First-principles data

FeRuLaSi2 in I-4m2, No. 119 by DFT (r2SCAN) -> formation energy -0.66 eV per atom
MoNi3Co2 in P-6m2 by vdW-DF-C09 (remark: doubtful: it includes the strain energy of another functional's geometry) -> formation energy 0.12 eV per atom
TiLiNaTeO6 in R3, No. 146 by DFT (PBEsol) -> formation energy -2.07 eV per atom
CoAg3Cu4 in P2/m by DFT (r2SCAN) -> formation energy 0.21 eV per atom
Re2W2S3Te5 in P3m1, No. 156 by optB88-vdW (remark: doubtful: it includes the strain energy of another functional's geometry) -> formation energy -0.13 eV per atom
Ti2Sc2O7 in Fd-3m, No. 227 by rSCAN (remark: doubtful: it includes the strain energy of another functional's geometry) -> formation energy -3.55 eV per atom
Ta5WCo4 in P4/mmm by hybrid DFT (HSE06) (remark: doubtful: a missing or small moment may come from starting with too little spin, or none) -> formation energy 0.23 eV per atom
Ir3NbTaCa in I4/mmm, No. 139 by DFT (PBEsol) -> formation energy -0.40 eV per atom
In4Al2N3As3 in P3m1 by mBEEF -> formation energy -0.07 eV per atom
Rb2PbHfSe4 in P1 by PET-MAD-S 1.6 (machine-learned potential) -> formation energy -1.34 eV per atom
CaRbSbBr6 in P-31c, No. 163 by DFT (PBEsol) -> formation energy -1.52 eV per atom
Sn2MoTiS8 in P2/m, No. 10 by DFT (LDA) (remark: doubtful: it includes the strain energy of another functional's geometry) -> formation energy -0.81 eV per atom